DFT results

r²SCAN run on HfRhSi in P-62m finished: density = 11.01 g/cm³, mean distance to the nearest neighbour = 2.562 Å, lattice constant a = 6.444 Å, lattice constant c = 3.896 Å, mean distance from the Si site to its 9 nearest neighbours = 2.630 Å